DFT (PBE) run on Ta₂Nb₂CN₃ (space group P3m1, #156), +1.5% biaxial strain parallel to (0001) finished: strain component in the direction normal to (0001) = -0.761 %
DFT (PBE) run on rhombohedral LaAlO₃, -0.8% biaxial strain parallel to (0001) finished: strain component in the direction normal to (0001) = 0.367 %
r2SCAN meta-GGA run on lutetium ruthenium boride (LuRu₃B₂) (space group P6/mmm, #191), +3% biaxial strain parallel to (0001) finished: strain component in the direction normal to (0001) = -1.855 %
PBE+D3(BJ) run on molybdenum rhenium sulfide (Mo₃ReS₈) (space group P6̄m2, #187), +2.4% biaxial strain parallel to (0001) finished: strain component in the direction normal to (0001) = -0.964 %
DFT (PBEsol) run on titanium tungsten carbide (Ti₅W₃C₄) (space group R3m, #160), -0.5% biaxial strain parallel to (0001) finished: strain component in the direction normal to (0001) = 0.374 %
DFT (PBEsol) run on ordered Zr₀.₂₅Ti₀.₇₅N (space group R3̄m, #166), -1.6% biaxial strain parallel to (0001) finished: strain component in the direction normal to (0001) = 1.250 %
DFT (PBEsol) run on K2NaCl3 (space group P-3m1), +1.5% biaxial strain in the (0001) plane finished: strain component in the direction normal to (0001) = -1.439 %
DFT (PBE) run on ZrTa3Nb4N8 (space group P3m1), -0.75% biaxial strain in the (0001) plane finished: strain component in the direction normal to (0001) = 0.392 %